Q: What does LDA give for the (0001) facet of 4H-germanium in P6_3/mmc, no. 194 (6.7 Å thick hydrogen-passivated film)?
A: The E_surf with the bulk solid and H2 molecules as reference states is 0.142 J m⁻².